Calculated properties

formula & system & functional & remark & result \\
\hline
methylated amorphous SiO$_{2}$ with 2.8 Si-CH$_{3}$/nm² and 1.4 OH/nm² (model of SiOCH) & BCl3 adsorbed, in-plane cell area 1.45 nm² & transition-state theory on ωB97M-V//r²SCAN+rVV10 & not checked against measurements; one patch of a glass that a learned potential made; the slab may have a lower form & log10[k$_{des}$,mol (s⁻¹)] at 150 °C 11.8; log10[k$_{des}$,mol (s⁻¹)] at 250 °C 12.8 \\
Cu2O(100) with 5.6 bridging OH per nm² (a model of copper's native oxide) & tricarbonyl(trimethylenemethane)ruthenium adsorbed on a full inhibitor layer of aniline (bound by aniline + OH* → C6H6N* + H2O; 4.2 per nm²), 1.43 nm² cell & transition-state theory on r²SCAN+rVV10 & not checked against measurements; with estimated vibrations & log10[k$_{des}$,mol (s⁻¹)] at 150 °C 12.7 \\
β-Si$_{3}$N$_{4}$(0001) with mixed OH/NH termination (6.0 and 6.0 groups per nm², respectively) & bis(cyclopentadienyl)dimethylhafnium adsorbed, in-plane cell area 1.50 nm² & transition-state theory on rev-vdW-DF2//r²SCAN+rVV10 & not checked against measurements; the slab has a lower form & log10[k$_{des}$,mol (s⁻¹)] at 150 °C 12.1 \\
amorphous HfO$_{2}$ with 6.7 OH per 100 Å² of surface & tricarbonyl(trimethylenemethane)ruthenium adsorbed on a full inhibitor layer of acetylacetone (enol) (bound by Hacac + OH* → C5H7O2* + H2O; 3.3 per nm²), in-plane cell area 1.19 nm² & transition-state theory on r²SCAN+rVV10 & not checked against measurements; one patch of a glass that a learned potential made; with estimated vibrations & log10[k$_{des}$,mol (s⁻¹)] at 150 °C 12.4 \\
θ-TaN(0001), with a full layer of NH in the places of the next N & butanethiol adsorbed, 0.89 nm² cell & transition-state theory on rev-vdW-DF2//r²SCAN+rVV10 & not checked against measurements; a structure isn't fully relaxed; its electronic state is in doubt & log10[k$_{des}$,mol (s⁻¹)] at 150 °C 12.1 \\
2×1-reconstructed Ge(100) with both atoms of each dimer terminated by one H apiece & Ge2H6 adsorbed, in-plane cell area 1.28 nm² & transition-state theory on ωB97M-V//r²SCAN+rVV10 & not checked against measurements & log10[k$_{des}$,mol (s⁻¹)] at 150 °C 10.9; log10[k$_{des}$,mol (s⁻¹)] at 250 °C 11.9; log10[k$_{des}$,mol (s⁻¹)] at 350 °C 12.5; log10[k$_{des}$,mol (s⁻¹)] at 450 °C 12.9 \\
bare W(110) & tetrakis(dimethylamido)hafnium adsorbed on a full inhibitor layer of benzaldehyde (bound by benzaldehyde → C7H5O* + ½ H2; 2.0 per nm²), 1.48 nm² cell & transition-state theory on optB88-vdW//r²SCAN+rVV10 & not checked against measurements; with estimated vibrations & log10[k$_{des}$,mol (s⁻¹)] at 150 °C 11.5 \\
clean Ru(0001) surface & tetrakis(tert-butoxo)hafnium adsorbed on a full inhibitor layer of butylphosphonic acid (bound by BuPO3H2 → PC4H10O3* + ½ H2; 5.7 per nm²), in-plane cell area 1.57 nm² & transition-state theory on optB88-vdW//r²SCAN+rVV10 & not checked against measurements; the reference layer relaxed to a lower form; with estimated vibrations & log10[k$_{des}$,mol (s⁻¹)] at 150 °C 7.7; log10[k$_{des}$,mol (s⁻¹)] at 250 °C 10.3; log10[k$_{des}$,mol (s⁻¹)] at 350 °C 11.9 \\
clean Cu(111) surface & (cyclopentadienyl)tris(dimethylamido)hafnium adsorbed on a full inhibitor layer of 1-octanethiol (bound by OctSH → C8H17S* + ½ H2; 6.1 per nm²), less one molecule per cell,, in-plane cell area 1.48 nm² & transition-state theory on optB88-vdW//r²SCAN+rVV10 & not checked against measurements; with estimated vibrations & log10[k$_{des}$,mol (s⁻¹)] at 150 °C 10.8; log10[k$_{des}$,mol (s⁻¹)] at 250 °C 12.4 \\
amorphous Al$_{2}$O$_{3}$ with 7.2 OH per 100 Å² of surface & dicarbonyl(methylcyclopentadienyl)(nitrosyl)molybdenum adsorbed on a full inhibitor layer of aniline (bound by aniline + OH* → C6H6N* + H2O; 4.5 per nm²), in-plane cell area 1.11 nm² & transition-state theory on HSE06-D3(BJ)//r²SCAN+rVV10 & not checked against measurements; one patch of a glass that a learned potential made; the slab has a lower form; with estimated vibrations & log10[k$_{des}$,mol (s⁻¹)] at 150 °C 11.6; log10[k$_{des}$,mol (s⁻¹)] at 250 °C 12.8 \\
hydroxylated monoclinic ZrO2(-111), with 4.5 bridging OH per nm² & tricarbonyl(trimethylenemethane)ruthenium adsorbed on a full inhibitor layer of trimethoxy(propyl)silane (bound by Si(nPr)(OMe)3 + H* → SiC5H13O2* + CH4O; 2.3 per nm²), 1.33 nm² cell & transition-state theory on r²SCAN+rVV10 & not checked against measurements; with estimated vibrations & log10[k$_{des}$,mol (s⁻¹)] at 150 °C 12.7 \\
TiN (100), bare & tetrakis(dimethylamido)molybdenum adsorbed on a full inhibitor layer of aniline (bound by aniline → C6H6N* + ½ H2; 4.5 per nm²), in-plane cell area 1.78 nm² & transition-state theory on r²SCAN+rVV10 & not checked against measurements; its electronic state is in doubt; with estimated vibrations & log10[k$_{des}$,mol (s⁻¹)] at 150 °C 12.1 \\